[DFT (PBEsol)] ZrCoC in P-62m, (10-10) surface, 10.3 Å film: theoretical band gap = 0.00 eV
[DFT-LDA] Ba6CaMg in I4/mmm, (100) surface, 15.9 Å film: theoretical band gap = 0.00 eV
[WC] PbSn₂TeSe₂ in I4/mmm, no. 139: theoretical band gap = 0.00 eV
[HSE06+D3(BJ)] ZrS₂Br₂ in P-1, no. 2, 2D sheet, 1 layer: theoretical band gap = 2.54 eV
[HSEsol+SOC] CaMgGe in Pnma, (001) surface, 8.3 Å film: theoretical band gap = 0.34 eV
[HISS+SOC] Au2Zn2In in P4/mbm, (100) surface, 7.8 Å film: theoretical band gap = 0.00 eV
[DFT (PBEsol)] Pd2In3 in P4/mbm, (100) surface, 3.6 Å film: theoretical band gap = 0.00 eV
[r2SCAN meta-GGA] Hf₄CN₃ in P4/mmm, no. 123, (110) slab, 11.3 Å film: theoretical band gap = 0.00 eV
[HISS] Sc₂Au₄ZnGa in R-3m, no. 166, (11-20) slab, 6.9 Å film: theoretical band gap = 0.00 eV
[HSE06 hybrid DFT] KZnP in P6₃/mmc, no. 194, (11-20) slab, 8.1 Å film: theoretical band gap = 2.05 eV
[LAK] BaRuO4 in I41/a (remark: not the ground state): theoretical band gap = 0.94 eV
[HSE06 hybrid DFT] Nb₅Ga₃, (101)-oriented film, about 11 Å thick, with W for the outermost Nb: theoretical band gap = 0.00 eV
[r2SCAN meta-GGA] Ir₂Co in I4/mmm, no. 139: theoretical band gap = 0.00 eV
[HSE06 hybrid DFT] Cu2SiSe4 in I-42m: theoretical band gap = 0.00 eV
[HSE06 hybrid DFT] AgZn₂Ga in R3m, no. 160, (11-20) slab, 4.4 Å film: theoretical band gap = 0.00 eV
[DFT (PBEsol)] NaNdO2 in I41/amd, (001) surface, 5.3 Å film: theoretical band gap = 0.00 eV
[HISS+SOC] Ag2HgGeS3Se in Cm, (010) surface, 15.9 Å film: theoretical band gap = 2.11 eV
[HSE12s] MoBr₂Cl₂ in C2/m, no. 12: theoretical band gap = 0.00 eV
[DFT (PBEsol)] Mg₂HgZnSe₂S₂ in C2, no. 5: theoretical band gap = 1.36 eV
[HISS] low-temperature orthorhombic NaCN in Pmmn, (001) surface, 9.7 Å film: theoretical band gap = 7.00 eV
[r2SCAN+SOC] HfSnS₂ in R-3m, no. 166: theoretical band gap = 0.00 eV
[HSE06 hybrid DFT] MgLaPd₄In₂ in R-3m, no. 166, (11-20) slab, 11.3 Å film: theoretical band gap = 0.00 eV
[r2SCAN meta-GGA] KICl₂ (potassium iododichloride) in C2/c, no. 15, (001) slab, 17.3 Å film: theoretical band gap = 2.67 eV
[r2SCAN meta-GGA] Pd₅Sn in Cmmm, no. 65: theoretical band gap = 0.00 eV